First-principles data

Formula  Method  Remark  Result
melt-quenched amorphous Si-Sr-O (cation ratio Si:Sr = 77:23)  r2SCAN+rVV10  a learned potential made the glass; the cells have voids; this method failed its lab check; its conductivities tend to be low  harmonic (Allen-Feldman) thermal conductivity at 600 K 0.867 W/m·K
melt-quenched amorphous lanthanum niobium oxide (La0.5Nb0.5O2)  r2SCAN+rVV10  a learned potential made the glass; this method failed its lab check; its conductivities tend to be low  harmonic (Allen-Feldman) thermal conductivity at 100 K 0.386 W/m·K; harmonic (Allen-Feldman) thermal conductivity at 150 K 0.507 W/m·K; harmonic (Allen-Feldman) thermal conductivity at 200 K 0.593 W/m·K; harmonic (Allen-Feldman) thermal conductivity at 250 K 0.653 W/m·K; harmonic (Allen-Feldman) thermal conductivity at 400 K 0.751 W/m·K; harmonic (Allen-Feldman) thermal conductivity at 500 K 0.782 W/m·K
melt-quenched amorphous Se-Ge-P (21 at.% Ge and 9 at.% P, balance Se)  r2SCAN+rVV10  a learned potential made the glass; this method failed its lab check; its conductivities tend to be low  harmonic (Allen-Feldman) thermal conductivity at 100 K 0.125 W/m·K; harmonic (Allen-Feldman) thermal conductivity at 150 K 0.133 W/m·K; harmonic (Allen-Feldman) thermal conductivity at 200 K 0.137 W/m·K; harmonic (Allen-Feldman) thermal conductivity at 250 K 0.139 W/m·K; harmonic (Allen-Feldman) thermal conductivity at 400 K 0.142 W/m·K; harmonic (Allen-Feldman) thermal conductivity at 500 K 0.143 W/m·K
melt-quenched amorphous ZnGeInOx (Zn:Ge:In = 67:25:8)  r2SCAN+rVV10  a learned potential made the glass; this method failed its lab check; its conductivities tend to be low  harmonic (Allen-Feldman) thermal conductivity at 100 K 0.437 W/m·K; harmonic (Allen-Feldman) thermal conductivity at 150 K 0.550 W/m·K; harmonic (Allen-Feldman) thermal conductivity at 200 K 0.622 W/m·K; harmonic (Allen-Feldman) thermal conductivity at 250 K 0.670 W/m·K; harmonic (Allen-Feldman) thermal conductivity at 400 K 0.744 W/m·K; harmonic (Allen-Feldman) thermal conductivity at 500 K 0.766 W/m·K
melt-quenched amorphous Si26.8Ca12.6O49.7N10.9  r2SCAN+rVV10  a learned potential made the glass; this method failed its lab check; its conductivities tend to be low  harmonic (Allen-Feldman) thermal conductivity at 100 K 0.443 W/m·K; harmonic (Allen-Feldman) thermal conductivity at 150 K 0.614 W/m·K; harmonic (Allen-Feldman) thermal conductivity at 200 K 0.730 W/m·K; harmonic (Allen-Feldman) thermal conductivity at 250 K 0.811 W/m·K; harmonic (Allen-Feldman) thermal conductivity at 400 K 0.951 W/m·K; harmonic (Allen-Feldman) thermal conductivity at 500 K 1.00 W/m·K
melt-quenched amorphous Si40.8O14.2N45  r2SCAN+rVV10  a learned potential made the glass; this method failed its lab check; its conductivities tend to be low  harmonic (Allen-Feldman) thermal conductivity at 600 K 1.72 W/m·K
melt-quenched amorphous Ge-Al-La-O (cation ratio Ge:Al:La = 85:10:5)  r2SCAN+rVV10  a learned potential made the glass; this method failed its lab check; its conductivities tend to be low  harmonic (Allen-Feldman) thermal conductivity at 600 K 0.686 W/m·K
amorphous Sn6Se94  r2SCAN+rVV10  a learned potential made the glass; this method failed its lab check; its conductivities tend to be low  harmonic (Allen-Feldman) thermal conductivity at 600 K 0.129 W/m·K
melt-quenched amorphous yttrium hafnium titanium oxide (Y0.54Hf0.34Ti0.12O1.73)  r2SCAN+rVV10  a learned potential made the glass; this method failed its lab check; its conductivities tend to be low  harmonic (Allen-Feldman) thermal conductivity at 600 K 0.998 W/m·K
melt-quenched amorphous hafnium lanthanum scandium oxide (Hf0.41La0.37Sc0.22O1.705)  r2SCAN+rVV10  a learned potential made the glass; this method failed its lab check; its conductivities tend to be low  harmonic (Allen-Feldman) thermal conductivity at 600 K 0.883 W/m·K
melt-quenched amorphous silicon strontium aluminum oxide (Si0.62Sr0.32Al0.06O1.65)  r2SCAN+rVV10  a learned potential made the glass; this method failed its lab check; its conductivities tend to be low  harmonic (Allen-Feldman) thermal conductivity at 100 K 0.375 W/m·K; harmonic (Allen-Feldman) thermal conductivity at 150 K 0.486 W/m·K; harmonic (Allen-Feldman) thermal conductivity at 200 K 0.562 W/m·K; harmonic (Allen-Feldman) thermal conductivity at 250 K 0.616 W/m·K; harmonic (Allen-Feldman) thermal conductivity at 400 K 0.714 W/m·K; harmonic (Allen-Feldman) thermal conductivity at 500 K 0.751 W/m·K
amorphous Sn64Zn36 oxide  r2SCAN+rVV10  a learned potential made the glass; this method failed its lab check; its conductivities tend to be low  harmonic (Allen-Feldman) thermal conductivity at 100 K 0.447 W/m·K; harmonic (Allen-Feldman) thermal conductivity at 150 K 0.592 W/m·K; harmonic (Allen-Feldman) thermal conductivity at 200 K 0.693 W/m·K; harmonic (Allen-Feldman) thermal conductivity at 250 K 0.763 W/m·K; harmonic (Allen-Feldman) thermal conductivity at 400 K 0.872 W/m·K; harmonic (Allen-Feldman) thermal conductivity at 500 K 0.905 W/m·K